DFT results

the lead vanadium nitride PbVN2 (R-3m) was studied in PBE, where its ΔE_f equals 0.00 eV per atom.
Within r2SCAN, the indium gallium aluminum phosphide In2Ga4AlP7 (Imm2) is found to have a harmonic mean of the directional hole effective masses of 0.282 mₑ.